monoclinic HfO2 (P21/c), La on Hf's site next to Ta on Hf's site, charge +1, spin 1/2, about C1 symmetry, nucleus: Ta with 7 O at 1.89 to 2.23 Å, part of the defect, 3.91 Å from the atom with the most spin by r2SCAN on HSE06 geometries (remark: transition-metal guests' couplings missed their lab check; the isotropic part lacks core polarization; in a test radical the isotropic part was over 25% off the all-electron value) -> axial ¹⁸¹Ta hyperfine coupling b (A∥ = a + 2b) 0.09 MHz